DFT results

rigid-ion Morse (force field) gives ordered Mg₀.₅Zn₀.₅O in P3m1 (biaxially strained by +2.4% in the (0001) plane) an energy relative to the unstrained cell of 4.697 meV/atom and a mean in-plane stress, positive in tension of 1.846 GPa.